crystal, system, theory, remark, Gibbs energy rise at 25 °C (between the two points that set ωB97M-V's barrier) [kJ/mol]
Si–C bond cleavage in the SiC or SiCO cluster model Si(OH)₃-CH₂SiH₃ by F⁻ in aqueous solution, "1 further explicit water, etchant at 1 mol/L, associative path", B3LYP-D4/C-PCM, "this method missed its lab check; B3LYP-D4 and ωB97M-V disagree, so the saddle may be misplaced; with so few waters the separated reactants lie too high, so the etchant seems too reactive", 138.9
Si-Si oxidation in the Si(OH)₃-SiH₃ silicon cluster model by H₂O₂(aq), "stepwise oxidation mechanism, 3 additional explicit waters, etchant concentration 1 mol/L", B3LYP-D4/C-PCM, this method missed its lab check, 88.2
"breaking of the Si-O bond in a cluster model of SiO₂, Si(OSiH₃)₃-OSiH₃, on reaction with OH⁻ in the aqueous phase", "associative attack at 1 molar etchant, with 3 more water molecules included explicitly", B3LYP-D4/C-PCM, this method missed its lab check, 68.3
aqueous cleavage of the Si-H bond of SiH(SiH3)2-H (a cluster model of silicon) by HF2⁻ with NH4⁺, "3 extra explicit H2O, [preassociated etchant] = 1 M, associative mechanism", B3LYP-D4/C-PCM, this method missed its lab check, 98.7
"acidic Si–C hydrolysis (cluster: Si(OH)F₂-CH₃, model for: low-k SiCOH, etchant: aq. H₃O⁺)", "associative attack at 1 molar etchant, with 3 more water molecules included explicitly", B3LYP-D4/C-PCM, "this method missed its lab check; probably too high, as the hydronium must stay beside the bond", 202.1
Al–N bond cleavage in Al(OH)₂(H₂O)-NHAl(OH)₂(H₂O) (a cluster model of AlN) by HCl in aqueous solution, "via initial addition of the incoming ligand to the metal, 1 M etchant as a preformed complex, 3 added explicit waters", B3LYP-D4/C-PCM, "this method missed its lab check; the metal has fewer neighbors than in many solids, so may react far more easily than its film; the metal may hold too few waters; ωB97M-V's barriers on metals are below measured ones; forms with a further bridge, which can be much lower, were left out", 55.6
"Si–Si bond-breaking reaction between HF₂⁻ and SiH₂(OH)-Si(SiH₃)(GeH₃)₂, a cluster model for SiGe, in water", "associative attack at 1 molar etchant, with 3 more water molecules included explicitly", B3LYP-D4/C-PCM, this method missed its lab check, 54.9
aqueous-phase oxidation of SiH(SiH₃)₂-SiH₃ (a model cluster for silicon) by HO₂⁻ at the Si-Si bond, "stepwise oxidation mechanism, 3 additional explicit waters, etchant concentration 1 mol/L", B3LYP-D4/C-PCM, this method missed its lab check, 55.9
the aqueous cleavage of the Si-O bond of Si(OH)3-OSiH3 (a cluster model of SiO2) by F⁻, "no further explicit waters, etchant at 1 mol/L, associative path", B3LYP-D4/C-PCM, "this method missed its lab check; with so few waters the separated reactants lie too high, so the etchant seems too reactive", 39.3
the aqueous cleavage of the Sn-O bond of Sn(OH)3-OSn(OH)3 (a cluster model of SnO2) by F⁻, "2 further explicit waters, etchant at 1 mol/L, a path on which the metal first binds the new group", B3LYP-D4/C-PCM, "this method missed its lab check; the metal has fewer neighbors than in many solids, so may react far more easily than its film; the metal may hold too few waters; ωB97M-V's barriers on metals are below measured ones; forms with a further bridge, which can be much lower, were left out", 44.5
aqueous-phase Si–O bond scission by HF + H₃O⁺ in the SiO₂ model cluster SiF₃-OSi(OH)₃, "3 extra explicit H2O, [preassociated etchant] = 1 M, associative mechanism", B3LYP-D4/C-PCM, this method missed its lab check, 29.7
splitting of the Si–N linkage of Si(NH₂)₃-N(SiH₃)₂ (a molecular model of silicon nitride) by a pair of HF molecules in aqueous media, "3 extra explicit H2O, [preassociated etchant] = 1 M, associative mechanism", B3LYP-D4/C-PCM, "this method missed its lab check; probably overstates the barrier, as another protonated group would leave first; another path, with a much lower barrier, may be taken instead; ωB97M-V's Si-N barriers are far below those from measured etch rates", 73.4
the aqueous cleavage of the Si-N bond of Si(NHSiH3)(NH2)2-NHSiH3 (a cluster model of silicon nitride) by acid hydrolysis with H3O⁺, "3 further explicit waters, etchant at 1 mol/L, associative path", B3LYP-D4/C-PCM, "this method missed its lab check; probably overstates the barrier, as another protonated group would leave first; ωB97M-V's Si-N barriers are far below those from measured etch rates", 60.8
the aqueous cleavage of the Si-O bond of Si(OH)3-OSiH3 (a cluster model of SiO2) by HF2⁻, "1 further explicit water, etchant at 1 mol/L, associative path", B3LYP-D4/C-PCM, "this method missed its lab check; with so few waters the separated reactants lie too high, so the etchant seems too reactive", 58.6
aqueous F⁻ attack on cluster-modeled low-k organosilicate (SiF₃-CH₃) with Si-C bond rupture, "associative attack at 1 molar etchant, with 2 more water molecules included explicitly", B3LYP-D4/C-PCM, this method missed its lab check, 144.0
Si–O bond cleavage in SiF₃-OSiH₃ (a cluster model of SiO₂) by NH₃ in aqueous solution, "associative attack at 1 molar etchant, with 3 more water molecules included explicitly", B3LYP-D4/C-PCM, this method missed its lab check, 84.2
aqueous cleavage of the Si-O bond of Si(OSi(OH)3)2F-OSi(OH)3 (a cluster model of SiO2) by HF with H3O⁺, "3 extra explicit H2O, [preassociated etchant] = 1 M, associative mechanism", B3LYP-D4/C-PCM, this method missed its lab check, 50.6
aqueous Ge-H hydrolysis of the SiGe model cluster Ge(SiH₃)F₂-H by H2O, "in neat water with 3 additional explicit waters, associative route", B3LYP-D4/C-PCM, this method missed its lab check; ωB97M-V's barriers for Ge and SiGe are far above those from measured etch rates, 119.9
aqueous cleavage of the B-N bond of B(NH2)(OH)-NHB(NH2)2 (a cluster model of boron nitride) by acid hydrolysis with H3O⁺, "associative attack at 1 molar etchant, with 3 more water molecules included explicitly", B3LYP-D4/C-PCM, "this method missed its lab check; probably overstates the barrier, as another protonated group would leave first", 43.4
Si-Si oxidation in the Si(SiH₃)(OH)F-SiH₃ silicon cluster model by H₂O₂(aq), "stepwise oxidation mechanism, 3 additional explicit waters, etchant concentration 1 mol/L", B3LYP-D4/C-PCM, this method missed its lab check, 70.9
Ga-O bond-breaking step in wet etching of Ga₂O₃ (modeled by the Ga(OH)F(H₂O)-OGa(OH)₂(H₂O) cluster) by liquid water, hydrolytic cleavage in neat water with 3 additional explicit waters, B3LYP-D4/C-PCM, "this method missed its lab check; the metal has fewer neighbors than in many solids, so may react far more easily than its film; the metal may hold too few waters; ωB97M-V's barriers on metals are below measured ones; forms with a further bridge, which can be much lower, were left out", 35.9
Si–F bond-breaking reaction of SiF₃-F with H₃PO₄ in water, "associative attack at 1 molar etchant, with 3 more water molecules included explicitly", B3LYP-D4/C-PCM, this method missed its lab check, 47.1
aqueous oxidation of the Si-Si bond of Si(GeH3)(SiH3)(OH)-SiH3 (a cluster model of SiGe) by HO2⁻, "stepwise oxidation mechanism, 3 additional explicit waters, etchant concentration 1 mol/L", B3LYP-D4/C-PCM, this method missed its lab check, 48.4
Sn-O bond-breaking step in wet etching of SnO₂ (modeled by the Sn(OH)₃-OSn(OH)₃ cluster) by liquid water, "no further explicit waters, etchant at 1 mol/L, hydrolysis", B3LYP-D4/C-PCM, "this method missed its lab check; the metal has fewer neighbors than in many solids, so may react far more easily than its film; the metal may hold too few waters; ωB97M-V's barriers on metals are below measured ones; forms with a further bridge, which can be much lower, were left out", 33.6
breaking of the silicon-silicon bond in Si(OH)₃-SiH₃ (a molecular model of silicon) by the F⁻ ion in water, "1 further explicit water, etchant at 1 mol/L, associative path", B3LYP-D4/C-PCM, "this method missed its lab check; with so few waters the separated reactants lie too high, so the etchant seems too reactive", 33.7
"acidic Si–O hydrolysis (cluster: Si(OH)₃-OSiF₃, model for: SiO₂, etchant: aq. H₃O⁺)", "associative attack at 1 molar etchant, with 3 more water molecules included explicitly", B3LYP-D4/C-PCM, "this method missed its lab check; probably too high, as the hydronium must stay beside the bond", 86.1
aqueous HO₂⁻ etch step that breaks the In-O bond of the In₂O₃ model cluster In(OH)₂(H₂O)-OIn(OH)₂(H₂O) but not the etchant's O-O bond, "explicit solvation by 3 further H2O, 1 mol dm⁻³ etchant, mechanism in which the metal first coordinates the new ligand", B3LYP-D4/C-PCM, "this method missed its lab check; the metal has fewer neighbors than in many solids, so may react far more easily than its film; the metal may hold too few waters; ωB97M-V's barriers on metals are below measured ones; forms with a further bridge, which can be much lower, were left out", 36.4
the aqueous cleavage of the Si-N bond of Si(OH)3-NH2 (a cluster model of silicon nitride) by two HF, "3 further explicit waters, etchant at 1 mol/L, its parts already together, associative path", B3LYP-D4/C-PCM, this method missed its lab check; ωB97M-V's Si-N barriers are far below those from measured etch rates, 13.2
aqueous hydrolysis of the Si-N bond of Si(OSiH₃)₂(NH₂)-NHSiH₃ (SiON cluster model) assisted by H₃PO₄, "associative attack at 1 molar etchant, with 3 more water molecules included explicitly", B3LYP-D4/C-PCM, "this method missed its lab check; probably overstates the barrier, as another protonated group would leave first; ωB97M-V's Si-N barriers are far below those from measured etch rates", 28.8
breaking of the Si-N bond by OH⁻(aq) in SiN_x modeled as the cluster Si(NHSiH₃)₃-NH₂, "associative attack at 1 molar etchant, with 3 more water molecules included explicitly", B3LYP-D4/C-PCM, this method missed its lab check; ωB97M-V's Si-N barriers are far below those from measured etch rates, 64.4
"breaking of the Si-N bond in a cluster model of SiCN, Si(CH₂SiH₃)(OH)₂-NHSiH₃, on reaction with HF₂⁻ in the aqueous phase", "associative attack at 1 molar etchant, with 3 more water molecules included explicitly", B3LYP-D4/C-PCM, this method missed its lab check; ωB97M-V's Si-N barriers are far below those from measured etch rates, 65.7
the aqueous cleavage of the Si-Si bond of SiH2(OH)-Si(OH)3 (a cluster model of silicon) by F⁻, "3 further explicit waters, etchant at 1 mol/L, associative path", B3LYP-D4/C-PCM, this method missed its lab check, 81.8